First-principles data

When inverse spinel magnesium gallate in Imma is calculated with r2SCAN, the density is 5.35 g/cm³ and the cohesive energy is 5.07 eV/atom. Measurements on MgGa2O4 (spinel, Fd-3m) find a density of 5.298 g/cm³ (X-ray density). We ran PBE on Cs2Zn3S4 in C222 and found that its volume is 26.4 Å³ per atom. We ran r2SCAN+rVV10 on RbPaSe3 in P63/mmc and found that its density is 5.38 g/cm³, its energy above competing phases is 59 meV/atom and its cohesive energy is 4.69 eV/atom. We ran PBE on BaB2OF6 in C2 and found that its net magnetic moment is 0.00 μB per atom. We ran the RPA on formation and cohesion (on PBEsol's orbitals) on CuPdS4 in P2/m and found that its formation energy by the RPA is -0.19 eV per atom and its cohesive energy by the RPA is 3.10 eV per atom. We ran PBE on Co6Fe3S8 in R-3m and found that its largest atomic moment is 1.57 μB, its magnetisation is 0.00 T, its size of the spin polarisation at Fermi level is 0.0 % and its lead of parallel spins over the best other order is -7 meV per magnetic atom. We ran r2SCAN+rVV10 on CuHgO2 in P21/c and found that its volume is 12.7 Å³ per atom. When GdPd2Al3 in P6/mmm is calculated with PBE, the net magnetic moment is 0.00 μB per atom.